Q: What does B3LYP-D4/C-PCM give for the second transition state in the aqueous cleavage of the Ge-Si bond of GeH2(SiH3)-SiH3 (a cluster model of SiGe) by F⁻ (1 further explicit water, etchant at 1 mol/L, direct path with no adduct; at this point: H transfer)?
A: The Ge–Si distance to the leaving group is 4.292 Å and the magnitude of the imaginary frequency ν‡ is 1148 cm⁻¹.

Q: What does r2SCAN give for a free-standing 0.39 nm thick (001) film of W2N in I41/amd (6 atomic layers, both faces W-terminated and cut 0.14 Å above the next N layer, 300 K, current along the less conductive in-plane <100> axis) (remark: not checked against measurements)?
A: The Sharvin conductance per unit width is 1.98 G₀/nm, the area-specific ballistic conductance G_bal/A is 0.390 ×10¹⁵ S/m², the per-area ballistic conductance ratio (G/A)/(G/A)_bulk is 0.443 and the (σ/τ)/(σ/τ)_bulk at equal constant τ is 0.267.

Q: What does DD-r²SCAN give for the V_As–H_i center in GaAs (total magnetic moment 1 μB for q = +1 and 0 μB for q = 0) (remark: one charge is never the lowest (negative U); one vibration describes it poorly; from an extrapolated curve; such values missed their lab check)?
A: The mean number of phonons emitted (Huang–Rhys factor) on relaxing in charge state +1 from the charge 0 geometry is 70.

Task: estimate the r²SCAN+rVV10 result for Ca/Zr co-substituted wurtzite Al0.75Sc0.25N with cation-site fractions of 8.33% Ca and 8.33% Zr (cell relaxed to zero stress, single Al28Sc12Zr4Ca4N48 SQS, all units switched together via the layered hexagonal phase) (remark: not checked against measurements).
Answer: polarization reversal barrier 81.8 meV per formula unit, total energy change on polarization reversal with the dopant configuration frozen 8.7 meV per formula unit and c-axis spontaneous polarization, half the polarization change on switching 101.2 μC/cm²

Q: What does r²SCAN ΔSCF on r²SCAN+rVV10 geometries give for a Hf atom (bonded to 4 Cl, and to O and F of the surface) of intact adsorbed HfCl4 on fluorinated wurtzite ZnO(10-10), with 11.9 F per nm² (coverage 0.75 per nm²) (remark: not checked against measurements; the surface is metastable, as it has a lower form; at best metastable, as a reacted form is lower; a bond of the surface opens; less sure for a transition metal in a compound)?
A: The Hf 4f7/2 core-level shift with respect to Hf bound to 4 Cl atoms in gaseous HfCl4 is -0.21 eV, the initial-state contribution to the Hf 4f7/2 core-level shift relative to Hf bonded to 4 Cl in gas-phase HfCl4 is 0.98 eV and the final-state term of ΔBE(Hf 4f7/2) vs. gas-phase HfCl4 (reference Hf bonded to 4 Cl) is -1.19 eV.

Task: estimate the RPBE on rescaled r²SCAN geometries result for a free-standing 0.43 nm diameter [2-1-10] nanowire of Al3Ir in P63/mmc (4 atoms per repeat, as Al3Ir) (remark: this method missed its lab check on elements' work functions; run without spin, though it may be magnetic).
Answer: WF 3.69 eV

Q: What does DD-r²SCAN give for the La_Zr–Ti_Zr center in baddeleyite (ZrO2) (most stable geometry for each charge state) (remark: not checked against measurements)?
A: The relaxation volume (charge state -2, electron reservoir at the VBM) is 13.9 Å³ and the Ω_rel for q = -2 with E_F at the conduction-band minimum is 13.3 Å³.

Q: What does LAK on r²SCAN geometries give for an O atom (of a hydroxyl; neighbours Ga at 1.89 Å (which has 4 O), Ga at 1.90 Å (4 O); H at 0.991 Å; 0.99 Å from the defect) at interstitial H (charge +1; as a hydroxyl; nearest metals Ga at 2.4 Å, Ga at 2.5 Å, Ga at 2.7 Å, Ga at 3.1 Å and Ga at 3.4 Å) in amorphous GaZnO_x (Ga/Zn = 5/1) (remark: such values missed their lab check; a learned potential made the glass; includes a lasting rearrangement of the glass)?
A: The NQCC C_Q for ¹⁷O is 6.91 MHz and the electric-field-gradient (EFG) asymmetry η is 0.56.

Q: What does RPBE give for a 5-atom Ta cluster on bare CoSi2(111), ending in a Si-Co-Si trilayer (unreacted with the surface) (remark: the same calculation in r2SCAN+rVV10 missed its lab check; a larger cell may hold a lower, longer shape)?
A: The flat-lying to heaped or upright conversion energy is -0.05 eV.

Q: What does LDA give for a bilayer of GaSe-type In2SSe (S-In-In-Se from the bottom) on InSe in AbbA BaaB stacking (stacking notation starts at the bottom, capitals mark anions, common in-plane lattice imposed on the layers) (remark: not checked against measurements)?
A: The VBM relative to the vacuum level above is -5.835 eV and the CBM vs. vacuum (top surface) is -4.673 eV.

Q: What does r²SCAN+rVV10 give for FE HfO2(001) (Pca2_1) between Co-terminated CoSi2(001) plates with no voltage across them (8 cation planes thick, fluorite-type CoSi2 strained to fit the film, abrupt single-domain model, polarization counted from cubic fluorite, polarized from bottom to top, with one O moved from the film's outermost layer into the electrode at the top interface, one per 52 Å², neutral cell) (remark: not checked against measurements; the electrode is strained by up to 5.6%)?
A: The relaxed d_min(vac–O) is 2.34 Å, the relaxed d_min(vac–Hf) is 1.91 Å, the relaxed d_min(vac–Co) is 1.67 Å, the relaxed O–Si nearest-neighbor distance of the moved O is 1.69 Å and the relaxed O–Co nearest-neighbor distance of the moved O is 1.86 Å.

Q: What does r2SCAN give for TiAl in P4/mmm (L10 structure, in biaxial tension in (001), equal strains in the plane, free along its normal) (remark: run without spin, though a magnetic state lies lower at the highest stress; past the first instability in r2SCAN)?
A: The minimum phonon frequency over q-points commensurate with a small supercell at a biaxial strain of 8% (excluding acoustic modes at Γ, imaginary given as negative) is -2.55 THz.

Task: estimate the PBEsol on HSE06 geometries result for the B_C–S_C center in 4H-SiC (4H polytype, charge 0, spin 1/2, on the hexagonal site of C and the quasi-cubic site of C, about C1 symmetry, nucleus: Si with 4 C at 1.88 to 1.89 Å, 2.72 Å from the atom with the most spin) (remark: probably depends on the cell's size; rough, as it's sensitive to the k-mesh; the isotropic part lacks core polarization).
Answer: ²⁹Si Fermi contact term -33.6 MHz and b(²⁹Si) (A∥ = a + 2b) -1.64 MHz

Q: What does r2SCAN give for Ti substituted for Si at the coincidence interface of tetragonal WSi2(110) and the Si-terminated 3C-SiC(111) surface (area per solute 0.71 nm², supercell with 4:9 surface cells, rotation angle 0.2°, in-plane strains in SiC of -1.7% and -2.5%) (remark: this method missed its lab check; an idealized interface, with no sites tried inside the SiC; includes a transfer of charge that parted faces wouldn't have)?
A: The solute-induced change in the work of separation per solute atom in the Rice-Wang model, solute on the SiC side after fracture (negative = embrittling) is 2.03 eV and the shift in the work of separation per unit interface area due to segregation, for cleavage leaving the solute on SiC is 0.46 J/m2.

Task: estimate the ωB97M-V/SMD//B3LYP-D4 with no outer waters result for the aqueous conversion of [La(C2H5O7P2)(H2O)5] (distorted dodecahedral, singlet, ligand bound by 3 phosphoryl O, protonated at alcohol O and phosphoryl O) to [La(C2H5O7P2)(H2O)7] (tricapped trigonal prismatic, singlet, ligand bound by 2 phosphoryl O, protonated at alcohol O and phosphoryl O) (balanced by liquid water; ligand, in any protonation state: 1-hydroxyethane-1,1-diphosphonate) (remark: not checked against measurements).
Answer: ΔG° at 25 °C 16.5 kJ/mol

Task: estimate the ωB97M-V/SMD//B3LYP-D4 result for the AlSb model cluster AlCl2(H2O)-SbH2 at the first transition state of its aluminum–antimony bond cleavage by H3PO4 in aqueous medium (3 further explicit waters, etchant at 1 mol/L, a path on which the metal first binds the new group; at this point: Al-O forms and H transfer).
Answer: Al–Sb(leaving group) Wiberg bond index 0.87, IAO charge on the central Al atom 0.91 e, leaving Sb atom charge (IAO) -0.05 e and WBI of the forming Al–O bond 0.23

Task: estimate the harmonic transition-state theory on r²SCAN+rVV10//rev-vdW-DF2 result for CHC(ads) → C2(ads) + H(ads) over Si-precovered (14.4 per nm²) Ru/Si-terminated RuSi(110) of the CsCl type (surface cell area 0.97 nm²) (remark: the same calculation in rev-vdW-DF2 missed its lab check on clean surfaces' barriers; the surface itself rearranges; the barrier may be too high, as the path starts above the reactants' lowest state).
Answer: log10 of the reverse reaction rate per site in s⁻¹ at unit coverages and 300 °C 2.3

Task: estimate the r²SCAN+rVV10 result for the reaction SiH2(NEt2)2 → SiH2(NEt2)* + NEt2* (dissociative adsorption) on bare siloxane-terminated α-quartz SiO2(0001) (1.44 nm² supercell) (remark: not checked against measurements).
Answer: reactant E_ad (negative for exothermic adsorption) -0.59 eV

Task: estimate the HSE06 result for the C_O–W_Hf center in monoclinic HfO2 in P21/c (charge -2, spin 1, on the O site with 4 Hf at a mean 2.20 Å, about C1 symmetry, nucleus: Hf with 7 O at 2.02 to 2.31 Å, 3.29 Å from the atom with the most spin) (remark: hardly checked against measurements for such a metal; the isotropic part lacks core polarization).
Answer: ¹⁷⁷Hf Fermi contact hyperfine interaction 7.01 MHz and dipolar ¹⁷⁷Hf hyperfine coupling constant T (A∥ = a_iso + 2T) 0.17 MHz

Q: What does r2SCAN give for a Ga atom (bonded to 4 O; 3.30 Å from the defect) at interstitial H (charge -1; as a hydroxyl; nearest metals In at 2.5 Å, In at 2.5 Å, Zn at 2.9 Å, In at 2.9 Å and Zn at 3.0 Å) in amorphous oxide with a metal composition of In:Ga:Zn = 2:1:3 (remark: not checked against measurements; a learned potential made the glass; metals trap two of the electrons, and in HSE06 such forms are almost never as stable as charge +1; includes a lasting rearrangement of the glass; without the cell's charged background, about 0.2 eV higher per unit of positive charge; with the core hole its sign may differ)?
A: The Ga 1s binding energy shift in the initial-state approximation, relative to the Ga mean in the pristine film is 0.04 eV and the initial-state Ga 1s core-level shift (CLS) from the same atom's binding energy in the pristine structure is 0.03 eV.

Task: estimate the PW6B95-D3(BJ)//ωB97X-D3(BJ) result for the gas-phase protolysis Hf(NH2)Cl3 + NH3 → Hf(NH2)2Cl2 + HCl (remark: the same calculation in ωB97M-V missed its lab check on activation energies; the saddle lies below the separated products).
Answer: activation enthalpy at 298 K relative to the separated reactants on the singlet surface 78.5 kJ/mol

Q: What does PBEsol give for Y/Ta co-substituted Pca2₁ HfO2 (Y on 6.25% of cation sites, Ta on 6.25% of cation sites) (biaxially strained (-2%) (001) film, single Hf28Y2Ta2O64 SQS, coherent polarization reversal through the tetragonal structure) (remark: not checked against measurements)?
A: The polarization reversal barrier is 87.8 meV per formula unit, the total energy change on polarization reversal with the dopant configuration frozen is -3.7 meV per formula unit and the c-axis spontaneous polarization, half the polarization change on switching is 59.6 μC/cm².

Task: estimate the r2SCAN result for interstitial hydrogen in amorphous indium titanium oxide (In:Ti = 5:1) (charge state +1, H forms a hydroxyl on an O with three In neighbours (2.21, 2.24, 2.24 Å), nearest other O 1.69 Å from H) (remark: a learned potential made the glass; this method's wavenumbers just missed their lab check).
Answer: harmonic ν(O-H) 3040 cm⁻¹, r(O–H) 1.000 Å and H Bader charge 0.62 e

Task: estimate the r2SCAN result for barium-doped Hf0.5Zr0.5O2 in the polar Pca2_1 phase, Ba on 3.12% of cation sites with compensating V_O on 1.56% of O sites ((001) film, -1% biaxial strain, Zr16Hf15BaO63 SQS cell, homogeneous polarization switching with polar and spacer layers interchanged) (remark: the same calculation in r2SCAN+rVV10 missed its lab check; real films switch at far lower fields).
Answer: forward intrinsic coercive field (maximum-slope estimate from the switching path) 12.6 MV/cm and intrinsic coercive field from max. dE/dP along the path, backward switching 10.4 MV/cm